Simulation summary

Crystal	Symmetry	System	Theory	Remark	Result
AlAs	F-43m	recoiling As atom, bonded to 4 Al, 144-atom cell at 0 K, kicked about 3° off [100], 52° from pointing at a bonded neighbour, on a line that passes 1.9 Å from the Al atom 4.3 Å ahead, one trajectory after a recoil of 13.1 eV	r²SCAN molecular dynamics	-	excess potential energy over the defect-free crystal at t = 62.31 fs 8.62 eV; excess potential energy over the defect-free crystal at t = 89.66 fs 10.12 eV; excess potential energy over the defect-free crystal at t = 133.49 fs 10.96 eV; excess potential energy over the defect-free crystal at t = 201.67 fs 10.70 eV; excess potential energy over the defect-free crystal at t = 303.93 fs 10.22 eV
boron nitride	-	primary knock-on nitrogen atom, hexagonal BN structure, bonded to 3 B, 192-atom cell at 0 K, at r2SCAN+rVV10's lattice, kicked about 3° off [10-10], 57° from pointing at a bonded neighbour, on a line that passes 0.1 Å from the B atom 2.9 Å ahead, one trajectory after a recoil of 32.6 eV	r²SCAN molecular dynamics	-	excess potential energy over the defect-free crystal at t = 2.66 fs 5.38 eV; excess potential energy over the defect-free crystal at t = 3.75 fs 8.53 eV; excess potential energy over the defect-free crystal at t = 5.5 fs 13.38 eV; excess potential energy over the defect-free crystal at t = 8.15 fs 20.31 eV; excess potential energy over the defect-free crystal at t = 11.54 fs 23.43 eV; excess potential energy over the defect-free crystal at t = 18.65 fs 19.85 eV
WS2	-	recoiling S atom, 2H polytype, bonded to 3 W, 168-atom cell at 0 K, at r2SCAN+rVV10's lattice, kicked about 3° off [11-20], 47° from pointing at a bonded neighbour, on a line that passes 0.2 Å from the S atom 3.2 Å ahead, one trajectory after a recoil of 24.8 eV	RPBE on r²SCAN geometries	not checked against measurements	max. PE over trajectory frames (perfect lattice taken as zero) 19.30 eV